Within DFT-PBE, MnNiAl2 (space group P4/mmm) is found to have a lattice constant a of 2.801 Å, a lattice constant c of 6.419 Å, a density of 5.525 g/cm³ and a mean distance to the nearest neighbour of 2.526 Å.
Ga4InAs2Sb3 (space group R3m) was studied in DFT-PBE, where its volume equals 28.8 Å³/atom.